Relaxed structures from a DFT study of interstitial H near the interface of Al2O3 on 4H-SiC(0001)

They can include metastable forms and reference structures, such as a clean host or a free molecule. Learned potentials proposed many of the starting structures, and made any amorphous part.

A periodic cell (Al50C75H5O81Si75, charge -1), relaxed in r2SCAN:
286
Lattice="11.0974 0 0 -0.4268 11.0892 0 0.2194 0.2714 24.2736" pbc="T T T"
C 8.194 0.764 0.105
C 4.291 4.41 0.122
C 2.278 2.255 0.228
C 6.503 6.653 0.223
C 0.444 8.208 0.211
C 5.596 9.589 0.234
C 2.612 10.317 0.216
C 0.126 0.066 0.313
C 5.195 1.467 0.274
C 10.313 3.05 0.268
C 7.309 3.704 0.26
C 1.272 5.171 0.288
C 3.449 7.452 0.257
C 8.678 8.911 0.276
C 9.462 5.961 0.429
Si 4.763 6.151 0.738
Si 6.503 0.233 0.797
Si 3.503 0.935 0.842
Si 8.605 2.489 0.805
Si 5.599 3.225 0.818
Si 1.701 6.966 0.81
Si 6.904 8.378 0.815
Si 9.032 10.668 0.834
Si 0.466 1.828 0.879
Si 2.648 3.999 0.892
Si 7.733 5.425 0.894
Si 3.925 9.153 0.939
Si 0.935 9.86 0.918
Si 10.697 4.708 1.029
Si 9.921 7.68 0.972
C 6.483 0.272 2.724
C 3.482 1.006 2.747
C 8.606 2.491 2.741
C 5.601 3.235 2.736
C 4.75 6.192 2.693
C 1.758 6.927 2.741
C 6.924 8.413 2.734
C 9.047 10.653 2.747
C 0.522 1.781 2.769
C 2.621 3.981 2.772
C 7.74 5.447 2.791
C 9.891 7.686 2.838
C 3.911 9.151 2.804
C 0.927 9.888 2.803
C 10.729 4.721 2.871
Si 1.784 0.526 3.4
Si 9.885 1.283 3.388
Si 6.896 2.003 3.361
Si 3.911 2.74 3.38
Si 0.926 3.494 3.436
Si 9.007 4.211 3.424
Si 6.024 4.962 3.375
Si 3.056 5.717 3.374
Si 0.07 6.454 3.446
Si 8.175 7.178 3.41
Si 5.204 7.91 3.367
Si 2.2 8.649 3.41
Si 10.312 9.416 3.418
Si 7.334 10.142 3.372
Si 4.35 10.879 3.391
C 1.775 0.536 5.299
C 9.886 1.285 5.295
C 6.891 2.012 5.277
C 3.905 2.752 5.288
C 0.925 3.494 5.322
C 9.019 4.229 5.319
C 6.03 4.974 5.285
C 3.054 5.715 5.287
C 0.07 6.455 5.332
C 8.172 7.19 5.31
C 5.194 7.923 5.281
C 2.201 8.658 5.309
C 10.308 9.419 5.311
C 7.324 10.146 5.281
C 4.336 10.887 5.291
Si 6.469 0.288 5.909
Si 3.481 1.03 5.916
Si 0.496 1.767 5.929
Si 8.591 2.507 5.925
Si 5.617 3.251 5.909
Si 2.633 3.991 5.924
Si 10.733 4.726 5.941
Si 7.738 5.467 5.927
Si 4.761 6.206 5.921
Si 1.778 6.94 5.942
Si 9.88 7.692 5.933
Si 6.893 8.424 5.923
Si 3.913 9.158 5.918
Si 0.922 9.898 5.927
Si 9.026 10.648 5.921
C 6.459 0.291 7.802
C 3.478 1.039 7.806
C 0.494 1.771 7.82
C 8.584 2.514 7.822
C 5.62 3.264 7.807
C 2.629 3.997 7.82
C 10.731 4.731 7.831
C 7.747 5.479 7.818
C 4.76 6.216 7.82
C 1.775 6.942 7.835
C 9.88 7.699 7.817
C 6.886 8.432 7.82
C 3.905 9.169 7.821
C 0.923 9.898 7.818
C 9.021 10.653 7.81
Si 8.154 0.783 8.442
Si 5.189 1.537 8.426
Si 2.205 2.272 8.445
Si 10.297 2.999 8.442
Si 4.338 4.49 8.447
Si 10.738 11.128 8.44
Si 7.32 3.771 8.467
Si 1.343 5.219 8.468
Si 9.452 5.982 8.458
Si 6.471 6.705 8.465
Si 3.48 7.447 8.464
Si 0.489 8.172 8.463
Si 8.593 8.928 8.451
Si 5.609 9.662 8.469
Si 2.624 10.407 8.451
C 8.133 0.783 10.339
C 5.184 1.556 10.299
C 10.283 2.994 10.329
C 4.334 4.491 10.35
C 9.465 6.006 10.337
C 8.586 8.941 10.333
C 10.739 11.12 10.329
C 2.206 2.284 10.357
C 7.325 3.798 10.398
C 1.336 5.212 10.383
C 6.475 6.708 10.358
C 3.469 7.451 10.371
C 0.496 8.168 10.367
C 5.597 9.667 10.385
C 2.62 10.424 10.356
Si 0.485 1.766 10.91
Si 8.567 2.502 10.907
Si 9.01 10.66 10.927
Si 6.418 0.313 10.989
Si 3.494 1.065 10.953
Si 5.618 3.267 10.953
Si 2.63 4.006 10.962
Si 10.695 4.733 10.968
Si 4.772 6.222 10.961
Si 1.767 6.927 10.99
Si 9.869 7.73 10.989
Si 6.884 8.432 11.011
Si 3.888 9.179 10.981
Si 0.921 9.891 10.968
Si 7.794 5.549 11.061
H 0.508 1.727 12.388
H 4.739 6.191 12.455
O 6.206 0.425 12.626
O 3.615 1.151 12.623
O 8.454 2.415 12.566
O 5.578 3.181 12.629
O 2.758 4.028 12.643
O 10.571 4.686 12.556
O 9.762 7.918 12.647
O 6.919 8.311 12.611
O 3.762 9.293 12.633
O 0.913 9.715 12.618
O 9.091 10.747 12.563
O 8.009 5.731 12.696
O 1.862 6.893 12.662
Al 4.279 10.89 13.534
Al 3.934 2.872 13.599
Al 8.11 7.468 13.594
Al 6.902 2.319 13.716
Al 9.351 4.157 13.712
Al 2.062 8.552 13.699
Al 10.169 9.463 13.739
Al 9.565 1.085 13.764
Al 2.563 5.482 13.943
O 10.319 2.667 14.181
O 10.487 11.166 14.435
O 7.962 1.031 14.609
O 5.024 1.857 14.648
O 7.72 3.769 14.563
O 2.753 10.201 14.627
O 8.707 8.914 14.661
O 2.047 1.753 14.821
O 3.876 4.394 14.764
O 2.911 7.158 14.765
O 0.516 8.854 14.826
Al 1.114 11.096 14.849
O 1.24 4.654 14.947
Al 0.731 2.893 15.043
O 9.72 5.269 15.137
O 5.252 10.344 15.074
O 7.564 6.862 15.262
Al 7.786 5.156 15.709
Al 6.671 11.196 15.793
Al 0.135 5.607 15.978
Al 3.925 9.631 16.066
Al 8.123 8.384 16.282
Al 4.703 1.54 16.351
Al 4.376 4.474 16.459
Al 2.87 7.25 16.536
O 6.171 4.434 16.59
O 0.646 10.773 16.649
O 11.08 2.515 16.661
O 1.018 6.976 16.659
Al 0.417 8.715 16.683
O 6.386 1.452 16.819
O 4.552 8.038 16.899
O 2.358 8.99 16.926
O 7.371 10.049 16.943
O 3.616 11.151 16.99
O 9.72 8.494 17.128
O 4.026 2.901 17.288
O 3.203 5.612 17.307
O 8.616 4.933 17.351
Al 6.971 3.03 17.498
Al 0.406 1.094 17.558
Al 9.96 3.643 17.643
O 0.233 4.857 17.634
O 8.612 2.428 17.722
O 7.217 7.442 17.818
Al 2.094 10.66 17.764
O 2.01 1.289 18.266
Al 1.761 5.403 18.444
Al 5.535 7.782 18.386
Al 8.312 6.223 18.531
O 0.513 8.99 18.677
Al 7.094 10.331 18.723
O 10.422 0.446 18.817
Al 3.289 2.355 18.85
Al 9.881 8.656 18.944
O 5.548 9.548 19.021
O 6.358 3.405 19.109
Al 9.053 1.641 19.327
O 10.31 2.978 19.294
O 2.161 3.755 19.335
O 9.699 6.952 19.352
O 2.491 10.293 19.427
O 7.4 0.869 19.471
O 5.291 6.391 19.622
O 8.304 9.369 19.562
O 4.541 1.238 19.695
O 1.73 6.7 19.697
Al 1.853 8.564 19.85
O 7.907 5.339 19.951
Al 4.167 10.241 19.958
O 3.642 8.366 20.111
Al 0.598 3.467 20.168
Al 6.183 4.886 20.179
Al 5.978 2.148 20.315
H 1.729 11.217 20.268
Al 10.466 11.22 20.553
O 1.495 0.714 20.797
O 0.136 4.996 20.813
O 4.883 3.567 21.035
Al 9.553 6.131 20.991
O 10.242 9.539 20.96
O 9.515 1.073 21.104
Al 4.335 7.101 21.07
Al 8.5 9.152 21.421
Al 1.375 6.122 21.475
O 1.581 9.119 21.622
O 3.272 5.756 21.674
O 8.335 7.378 21.678
O 7.196 2.334 21.771
O 0.511 2.775 21.772
O 10.989 7.122 21.831
O 5.75 7.951 21.838
O 4.285 10.378 21.75
O 7.191 10.34 21.917
O 6.447 5.218 21.999
O 9.197 4.648 22.157
Al 8.236 0.918 22.343
Al 1.581 1.564 22.379
Al 4.03 4.258 22.441
Al -0.002 8.753 22.519
Al 7.605 3.957 22.579
Al 6.918 6.837 22.55
Al 5.693 9.606 22.558
Al 10.809 4.072 22.698
Al 2.874 9.664 22.705
O 2.876 2.649 22.978
O 0.614 0.314 23.136
O 1.155 5.18 23.121
O 3.569 8.069 23.091
O 9.334 9.255 23.127
H 5.384 1.731 23.45
H 9.75 6.29 23.618

A periodic cell (Al50C75H5O81Si75, charge -1), relaxed in r2SCAN:
286
Lattice="11.0974 0 0 -0.4268 11.0892 0 0.2194 0.2714 24.2736" pbc="T T T"
C 8.184 0.773 0.121
C 10.328 3.06 0.194
C 7.304 3.714 0.21
C 4.287 4.428 0.176
C 6.491 6.636 0.211
C 0.466 8.196 0.212
C 5.581 9.602 0.221
C 0.103 0.024 0.264
C 5.165 1.47 0.286
C 2.227 2.3 0.304
C 3.446 7.499 0.255
C 8.681 8.874 0.268
C 1.295 5.214 0.384
C 9.464 5.952 0.426
C 2.578 10.301 0.41
Si 4.745 6.176 0.744
Si 6.484 0.238 0.802
Si 0.474 1.806 0.817
Si 8.606 2.497 0.777
Si 5.593 3.227 0.824
Si 6.89 8.376 0.8
Si 9.018 10.651 0.822
Si 3.461 0.944 0.877
Si 7.727 5.421 0.888
Si 1.726 6.985 0.874
Si 2.644 4.009 0.977
Si 10.71 4.71 1.05
Si 9.928 7.672 0.986
Si 3.914 9.17 0.975
Si 0.904 9.864 0.998
C 6.469 0.273 2.726
C 0.494 1.767 2.74
C 8.603 2.497 2.718
C 5.599 3.236 2.738
C 4.738 6.202 2.7
C 6.912 8.406 2.725
C 9.029 10.637 2.739
C 3.466 1.023 2.777
C 2.618 3.993 2.83
C 7.731 5.442 2.782
C 1.76 6.943 2.784
C 9.889 7.675 2.845
C 3.916 9.15 2.84
C 10.718 4.712 2.881
C 0.891 9.882 2.857
Si 1.762 0.531 3.411
Si 9.874 1.274 3.374
Si 6.892 2.002 3.355
Si 3.907 2.743 3.406
Si 0.913 3.475 3.439
Si 8.996 4.207 3.425
Si 6.014 4.965 3.373
Si 3.053 5.727 3.407
Si 8.165 7.173 3.404
Si 5.198 7.912 3.385
Si 2.198 8.661 3.442
Si 10.287 9.409 3.443
Si 7.318 10.137 3.368
Si 4.337 10.885 3.405
Si 0.068 6.449 3.46
C 1.761 0.536 5.307
C 9.873 1.277 5.286
C 6.885 2.009 5.271
C 3.902 2.751 5.303
C 0.913 3.483 5.323
C 9.008 4.222 5.315
C 6.021 4.971 5.281
C 3.049 5.716 5.308
C 0.062 6.448 5.34
C 8.163 7.184 5.302
C 5.188 7.917 5.293
C 2.192 8.66 5.329
C 10.289 9.412 5.326
C 7.312 10.139 5.277
C 4.326 10.888 5.301
Si 6.46 0.284 5.909
Si 3.471 1.028 5.924
Si 0.482 1.761 5.933
Si 8.583 2.499 5.921
Si 5.612 3.246 5.91
Si 2.624 3.985 5.928
Si 10.723 4.717 5.941
Si 7.729 5.462 5.922
Si 4.756 6.203 5.929
Si 9.867 7.684 5.937
Si 6.886 8.418 5.924
Si 3.906 9.157 5.928
Si 0.909 9.897 5.935
Si 9.01 10.644 5.923
Si 1.77 6.938 5.952
C 6.451 0.284 7.8
C 3.468 1.032 7.811
C 0.483 1.764 7.821
C 8.577 2.505 7.815
C 5.614 3.256 7.804
C 2.62 3.987 7.819
C 10.722 4.721 7.827
C 7.739 5.473 7.808
C 4.754 6.208 7.821
C 1.766 6.935 7.836
C 9.869 7.691 7.814
C 6.88 8.424 7.815
C 3.897 9.163 7.825
C 0.912 9.893 7.822
C 9.01 10.649 7.81
Si 8.143 0.778 8.442
Si 5.181 1.528 8.426
Si 2.196 2.263 8.448
Si 10.287 2.989 8.441
Si 4.331 4.482 8.442
Si 9.444 5.973 8.449
Si 8.584 8.921 8.448
Si 10.726 11.122 8.441
Si 7.315 3.764 8.455
Si 1.335 5.21 8.461
Si 6.465 6.696 8.462
Si 3.472 7.438 8.462
Si 0.479 8.165 8.458
Si 5.603 9.651 8.464
Si 2.615 10.402 8.456
C 8.12 0.776 10.337
C 5.178 1.546 10.298
C 10.272 2.981 10.326
C 4.328 4.48 10.339
C 9.459 5.995 10.322
C 8.577 8.933 10.326
C 10.728 11.112 10.326
C 2.199 2.274 10.359
C 7.323 3.791 10.375
C 1.332 5.199 10.367
C 6.47 6.696 10.351
C 3.46 7.436 10.362
C 0.486 8.157 10.354
C 5.589 9.649 10.371
C 2.612 10.417 10.362
Si 0.477 1.757 10.911
Si 8.553 2.496 10.905
Si 5.621 3.261 10.928
Si 10.694 4.724 10.949
Si 8.997 10.653 10.919
Si 6.406 0.29 10.984
Si 3.49 1.061 10.964
Si 2.624 3.998 10.953
Si 7.792 5.535 11.043
Si 4.766 6.211 10.954
Si 1.755 6.914 10.975
Si 9.861 7.718 10.974
Si 6.877 8.418 11.005
Si 3.88 9.161 10.968
Si 0.908 9.878 10.958
H 0.507 1.714 12.386
H 4.733 6.181 12.446
O 10.591 4.684 12.534
O 6.177 0.348 12.612
O 3.629 1.157 12.639
O 8.422 2.434 12.563
O 5.6 3.202 12.6
O 2.764 4.025 12.634
O 1.835 6.873 12.64
O 9.751 7.903 12.627
O 6.913 8.285 12.603
O 3.756 9.257 12.619
O 0.883 9.688 12.604
O 9.067 10.747 12.553
O 8.02 5.7 12.677
Al 4.253 10.834 13.488
Al 3.994 2.923 13.572
Al 8.119 7.451 13.577
Al 9.347 4.168 13.671
Al 2.006 8.513 13.694
Al 10.173 9.456 13.71
Al 9.553 1.081 13.752
Al 6.899 2.384 13.761
Al 2.546 5.468 13.93
O 10.312 2.663 14.132
O 10.488 11.161 14.402
O 7.948 1.056 14.612
O 5.118 1.97 14.639
O 7.727 3.803 14.582
O 8.704 8.927 14.624
O 2.708 10.176 14.59
O 3.923 4.44 14.724
O 2.871 7.134 14.735
O 0.471 8.78 14.795
O 2.025 1.749 14.857
Al 1.105 11.114 14.863
O 1.253 4.617 14.959
Al 0.692 2.872 15.051
O 9.752 5.284 15.06
O 5.168 10.451 15.116
O 7.592 6.857 15.241
Al 7.88 5.17 15.73
Al 6.663 11.218 15.792
Al 0.131 5.565 15.982
Al 3.834 9.664 16.071
Al 8.138 8.429 16.238
Al 4.703 1.468 16.269
Al 4.416 4.473 16.419
Al 2.854 7.235 16.498
O 10.948 2.482 16.63
Al 0.392 8.674 16.643
O 0.58 10.723 16.605
O 6.211 4.435 16.725
O 0.999 6.942 16.655
O 4.537 8.043 16.804
O 6.36 1.419 16.883
O 2.326 8.955 16.881
O 7.397 10.073 16.897
O 3.444 11.187 16.968
O 4.022 2.867 17.137
O 9.707 8.505 17.149
O 8.82 5.106 17.305
O 3.244 5.611 17.273
Al 0.215 1.004 17.506
O 0.297 4.798 17.645
Al 6.819 2.986 17.671
Al 9.97 3.653 17.716
O 7.264 7.497 17.726
Al 1.932 10.582 17.837
O 8.497 2.637 17.96
Al 5.586 7.821 18.232
O 1.809 1.245 18.29
Al 1.835 5.32 18.415
Al 8.552 6.468 18.381
O 10.101 0.283 18.552
Al 3.246 2.227 18.602
O 0.57 9.059 18.627
Al 7.132 10.369 18.69
O 5.562 9.549 18.823
Al 9.914 8.997 18.973
O 2.31 3.686 19.19
O 10.452 2.847 19.28
O 6.165 3.45 19.33
Al 9.119 1.559 19.376
O 9.774 7.204 19.408
O 2.524 10.25 19.418
O 7.394 0.874 19.534
O 4.498 1.252 19.479
O 5.362 6.467 19.524
O 8.239 9.369 19.614
O 1.724 6.577 19.722
O 8.075 5.485 19.774
Al 4.213 10.207 19.791
Al 1.867 8.578 19.86
Al 0.872 3.048 20.046
Al 6.409 5.093 19.97
O 3.657 8.369 20.121
Al 5.894 1.977 20.398
Al 9.369 6.261 20.922
O 1.307 1.61 20.982
Al 4.363 7.085 20.997
O 10.279 9.7 21
O 9.597 1.187 21.23
O 0.629 4.354 21.167
O 4.963 10.682 21.341
Al 8.542 9.19 21.413
Al 11.144 0.341 21.472
O 4.394 2.831 21.477
Al 1.457 5.964 21.452
O 3.384 5.696 21.649
O 1.486 8.854 21.625
O 8.221 7.405 21.663
Al 2.919 1.774 21.796
O 7.159 2.326 21.79
O 6.402 5.142 21.806
O 10.912 6.851 21.753
H 3.887 11.055 21.806
O 5.689 7.931 21.867
O 9.197 4.69 22.022
O 7.357 10.324 22.06
O 2.826 11.216 22.063
Al 8.225 0.943 22.375
Al 7.612 3.938 22.516
Al 6.836 6.799 22.546
Al -0.062 8.523 22.494
Al 5.762 9.629 22.52
Al 3.958 4.23 22.583
Al 10.818 4.276 22.726
Al 2.421 9.686 22.927
O 2.601 2.916 23.119
O 3.502 8.228 23.119
O 9.363 9.061 23.132
O 0.156 11.174 23.107
O 1.201 5.325 23.23
H 5.373 1.74 23.463
H 9.729 6.288 23.613

A periodic cell (Al50C75H5O81Si75, charge -1), relaxed in r2SCAN:
286
Lattice="11.0974 0 0 -0.4268 11.0892 0 0.2194 0.2714 24.2736" pbc="T T T"
C 8.154 0.808 0.11
C 10.306 3.13 0.206
C 7.273 3.758 0.222
C 4.237 4.464 0.16
C 6.457 6.675 0.23
C 0.41 8.227 0.191
C 5.555 9.645 0.202
C 2.517 10.544 0.186
C 5.144 1.533 0.316
C 3.412 7.551 0.281
C 8.64 8.929 0.28
C 0.039 0.126 0.353
C 2.201 2.341 0.37
C 1.279 5.266 0.406
C 9.424 5.995 0.442
Si 6.454 0.284 0.794
Si 8.585 2.545 0.773
Si 5.561 3.285 0.83
Si 4.706 6.209 0.769
Si 6.851 8.42 0.807
Si 3.834 9.299 0.847
Si 8.969 10.7 0.847
Si 0.427 1.9 0.904
Si 7.695 5.46 0.907
Si 1.686 7.042 0.864
Si 0.895 9.924 0.879
Si 3.46 1.049 0.966
Si 2.617 4.07 0.99
Si 9.888 7.72 0.991
Si 10.685 4.764 1.061
C 6.45 0.316 2.724
C 8.582 2.538 2.721
C 5.578 3.286 2.749
C 4.716 6.24 2.712
C 6.885 8.453 2.725
C 3.457 1.075 2.83
C 0.474 1.832 2.792
C 2.599 4.033 2.846
C 7.709 5.484 2.796
C 1.735 6.991 2.777
C 9.862 7.722 2.847
C 3.865 9.228 2.758
C 0.888 9.935 2.783
C 9.007 10.688 2.751
C 10.699 4.762 2.893
Si 5.155 7.972 3.345
Si 1.744 0.572 3.412
Si 9.85 1.322 3.392
Si 6.871 2.046 3.356
Si 3.893 2.798 3.431
Si 8.977 4.25 3.431
Si 5.995 5.009 3.388
Si 3.028 5.772 3.409
Si 8.139 7.217 3.409
Si 2.174 8.714 3.409
Si 10.283 9.457 3.416
Si 7.296 10.181 3.372
Si 4.321 10.925 3.405
Si 0.896 3.534 3.467
Si 0.046 6.499 3.461
C 1.746 0.568 5.307
C 9.856 1.315 5.297
C 6.869 2.045 5.274
C 3.889 2.792 5.322
C 0.9 3.525 5.343
C 8.994 4.258 5.323
C 6.007 5.009 5.293
C 3.031 5.755 5.309
C 0.046 6.487 5.34
C 8.145 7.222 5.305
C 5.162 7.962 5.268
C 2.178 8.701 5.309
C 10.284 9.451 5.308
C 7.299 10.176 5.278
C 4.316 10.919 5.301
Si 6.448 0.318 5.91
Si 3.459 1.06 5.922
Si 0.469 1.795 5.934
Si 8.566 2.535 5.927
Si 5.6 3.283 5.92
Si 2.611 4.026 5.941
Si 10.709 4.757 5.947
Si 7.715 5.497 5.928
Si 4.739 6.244 5.923
Si 1.755 6.979 5.946
Si 9.854 7.723 5.93
Si 6.864 8.455 5.915
Si 3.889 9.192 5.92
Si 0.897 9.931 5.928
Si 9.001 10.677 5.918
C 6.444 0.311 7.801
C 3.461 1.056 7.809
C 0.477 1.788 7.82
C 8.567 2.532 7.82
C 5.607 3.283 7.812
C 2.614 4.017 7.83
C 10.713 4.75 7.831
C 7.729 5.499 7.815
C 4.744 6.237 7.819
C 1.757 6.963 7.834
C 9.86 7.719 7.81
C 6.866 8.451 7.81
C 3.889 9.188 7.82
C 0.904 9.917 7.815
C 9.003 10.672 7.806
Si 8.139 0.801 8.44
Si 5.174 1.553 8.425
Si 2.189 2.288 8.445
Si 10.281 3.014 8.436
Si 4.326 4.509 8.448
Si 8.573 8.944 8.442
Si 2.608 10.423 8.447
Si 10.721 11.145 8.436
Si 7.306 3.789 8.466
Si 1.327 5.237 8.466
Si 9.435 5.998 8.45
Si 6.454 6.724 8.46
Si 3.463 7.464 8.459
Si 0.471 8.191 8.453
Si 5.595 9.678 8.463
C 8.126 0.789 10.337
C 5.176 1.559 10.298
C 10.274 2.994 10.314
C 4.329 4.496 10.349
C 9.454 6.007 10.324
C 6.462 6.717 10.348
C 0.483 8.174 10.348
C 8.574 8.945 10.322
C 2.611 10.427 10.349
C 10.73 11.126 10.322
C 2.199 2.286 10.356
C 7.318 3.802 10.391
C 1.327 5.213 10.375
C 3.457 7.455 10.359
C 5.59 9.671 10.377
Si 3.487 1.063 10.947
Si 0.476 1.771 10.904
Si 8.563 2.509 10.899
Si 5.615 3.268 10.949
Si 10.685 4.731 10.95
Si 9.003 10.66 10.915
Si 6.413 0.313 10.98
Si 2.625 4.007 10.954
Si 7.78 5.552 11.043
Si 4.762 6.23 10.956
Si 1.753 6.93 10.972
Si 9.86 7.728 10.962
Si 6.877 8.434 11.009
Si 3.882 9.179 10.964
Si 0.913 9.892 10.953
H 0.501 1.728 12.38
H 4.729 6.201 12.449
O 10.563 4.64 12.532
O 6.217 0.407 12.622
O 3.622 1.129 12.618
O 8.466 2.426 12.562
O 5.59 3.154 12.623
O 2.777 3.999 12.635
O 1.842 6.884 12.633
O 9.763 7.891 12.616
O 6.925 8.306 12.609
O 3.775 9.273 12.617
O 0.914 9.702 12.6
O 9.093 10.724 12.55
O 7.979 5.726 12.67
Al 4.289 10.859 13.523
Al 3.968 2.818 13.581
Al 8.116 7.418 13.566
Al 6.915 2.279 13.712
Al 9.364 4.05 13.674
Al 2.069 8.484 13.662
Al 10.195 9.413 13.693
Al 9.591 1.015 13.774
Al 2.588 5.384 13.939
O 10.345 2.588 14.172
O 10.509 11.096 14.426
O 7.981 0.984 14.604
O 5.066 1.785 14.625
O 7.733 3.72 14.562
O 8.733 8.879 14.625
O 2.767 10.126 14.614
O 3.937 4.307 14.748
O 2.947 7.049 14.71
O 2.076 1.663 14.83
O 0.527 8.759 14.758
Al 1.136 11.021 14.847
O 1.276 4.529 14.935
O 9.755 5.199 15.039
Al 0.744 2.776 15.067
O 5.242 10.328 15.101
O 7.627 6.798 15.246
Al 7.914 5.091 15.712
Al 6.71 11.129 15.785
Al 0.141 5.476 15.939
Al 3.91 9.545 16.055
Al 8.177 8.354 16.231
Al 4.731 1.363 16.301
Al 4.458 4.338 16.433
Al 2.885 7.107 16.471
O 1.008 6.866 16.557
Al 0.43 8.591 16.582
O 0.666 10.636 16.604
O 11.07 2.352 16.664
O 6.251 4.324 16.699
O 4.586 7.94 16.833
O 6.406 1.343 16.853
O 2.378 8.826 16.859
O 7.426 9.981 16.908
O 3.561 11.038 17.023
O 9.757 8.425 17.131
O 4.054 2.74 17.207
O 3.264 5.476 17.242
O 8.862 5.006 17.3
Al 0.34 0.899 17.572
Al 6.919 2.887 17.642
O 0.335 4.695 17.579
Al 10.056 3.532 17.731
O 7.338 7.442 17.738
Al 2.014 10.417 17.828
O 8.597 2.509 17.924
Al 5.66 7.747 18.236
O 1.939 1.034 18.381
Al 1.877 5.087 18.374
Al 8.647 6.401 18.353
O 0.639 8.973 18.598
O 9.805 11.225 18.596
Al 3.293 2.115 18.711
Al 7.193 10.26 18.7
Al 9.97 8.935 18.944
O 5.604 9.455 18.924
O 2.311 3.528 19.215
O 10.548 2.721 19.301
O 6.278 3.412 19.264
Al 9.18 1.427 19.363
O 9.843 7.147 19.416
O 2.707 9.984 19.367
O 7.476 0.754 19.47
O 5.405 6.373 19.467
O 4.63 1.169 19.568
O 1.714 6.383 19.561
O 8.333 9.31 19.638
O 8.124 5.452 19.744
Al 1.894 8.199 19.665
Al 4.358 10.433 19.759
Al 6.475 5.032 19.954
Al 0.919 2.954 20.216
O 3.578 8.111 20.366
Al 5.847 2.187 20.509
H 2.026 10.704 20.703
Al 9.334 6.195 20.921
Al 4.498 6.83 21
O 1.251 1.492 21.099
O 10.395 9.578 21.096
O 9.552 1.023 21.204
O 0.668 4.357 21.189
O 4.685 3.083 21.439
Al 1.493 6.042 21.447
Al 8.551 9.175 21.443
Al 11.101 0.248 21.467
O 1.504 8.091 21.496
O 4.47 10.255 21.526
O 3.372 5.585 21.608
O 8.268 7.4 21.693
O 1.958 10.562 21.678
O 7.211 2.3 21.778
O 6.485 5.183 21.777
O 5.744 7.847 21.822
O 10.785 6.634 21.882
Al 3.013 9.093 21.894
O 9.163 4.617 22.009
O 7.235 10.297 21.968
Al 8.195 0.895 22.366
Al 7.593 3.92 22.532
Al -0.034 8.363 22.499
Al 5.714 9.54 22.53
Al 3.867 4.1 22.557
Al 6.889 6.782 22.575
Al 2.266 0.92 22.724
Al 10.816 4.412 22.718
O 2.683 2.645 23.142
O 3.633 8.065 23.128
O 9.346 9.172 23.146
O 0.523 0.506 23.174
O 1.301 5.294 23.247
H 5.281 1.792 23.495
H 9.673 6.316 23.627
